Computed values

[PET-MAD-S 1.6 (machine-learned potential)] Al2NP (#156): polycrystalline shear modulus in the Voigt-Reuss-Hill approximation = 66.68 GPa, E_VRH = 169.3 GPa, C11 = 200.2 GPa, C12 = 70.48 GPa, C13 = 74.43 GPa, C33 = 272.7 GPa
[SevenNet-l3i5 (machine-learned potential)] Ta3S4 (P63/m): volume per atom = 19.2 Å3/atom